Calculated properties

Calculations on Zn adatom on free-standing single-layer hexagonal BN with a four-atom vacancy (one N plus its three nearest neighbours) and 6 O-substituted rim atoms (transition state for permeation through the layer) with r2SCAN+rVV10 yield a distortion energy of the sheet of 0.09 eV.

With rev-vdW-DF2, we obtain for one K atom on free-standing pristine monolayer 1H-NbS2 (at the transition state for passing through) a distortion energy of the sheet of 5.85 eV.

Calculations on one Au atom on free-standing pristine monolayer 1H-WSe2, at 4% biaxial tension (at the transition state for passing through) with r2SCAN+rVV10 yield a distortion energy of the sheet of 4.50 eV.

With r2SCAN+rVV10, we obtain for one Cu atom on free-standing pristine monolayer 1H-WSe2, at 4% biaxial tension (at the transition state for passing through) a distortion energy of the sheet of 2.27 eV.